First-principles data

compound; space group; functional; remark; result
MoCo4Al3; P4/mmm; hybrid DFT (HSE06); -; computed band gap 0.0 eV
K2BiO3F; I4mm; SevenNet-0 (machine-learned potential); -; lowest optical phonon at the zone centre (negative if imaginary) 93.71 cm⁻¹
Hf2SSe2Te; P3m1; rVV10; -; "density of states within about 0.2 eV of the Fermi level 0.194 states/eV per atom; shear modulus (Hill average) 18.73 GPa; Young's modulus (Hill average) 47.41 GPa; elastic constant C11 100.2 GPa; elastic constant C12 22.72 GPa; elastic constant C13 11.91 GPa"
trigonal Mg2CdO3; P-3m1; DFT (r2SCAN); without LO-TO splitting; highest zone-center phonon frequency 600 cm⁻¹